First-principles data

| compound | symmetry | functional | average volume per atom [Å³ per atom] |
|---|---|---|---|
| CuAu-ordered Ga0.5Al0.5N | P-4m2 | PET-MAD-S 1.6+D3(BJ) (machine-learned potential) | 11 |
| HfS2 | Fd-3m | DFT-PBEsol | 22 |
| Al5As3O3 | Pmm2 | DFT (LDA) | 19 |
| ordered GaP0.75Sb0.25 | Amm2 | PET-OMat-S+D3(BJ) (machine-learned potential) | 22 |